Simulation summary

At the PBEsol level, oxygen-site nitrogen (next to 2 Ge and 1 Sn) in ordered Ge0.5Sn0.5O2 [#65] (1/16 substitution) (remark: doubtful) shows a max. atomic spin moment ms of 0.586 Bohr magnetons.
At the PBE level, the (110) surface of ZrSiO4 [F-43m] (8.8 Å film) shows a valence band maximum below the vacuum level of 5.88 eV.
At the PBEsol level, the ZnCuNi2 (110) surface [#225] (film thickness 8.1 Å) shows a work function of 4.94 eV.
At the HSE06@PBE level, the wurtzite Si0.5Ge0.5 (10-10) surface (6.8 Å slab, dangling bonds saturated with H) (remark: doubtful: the k-mesh, or the interpolation on it, may be too coarse) shows a CBM depth below vacuum of 3.17 eV.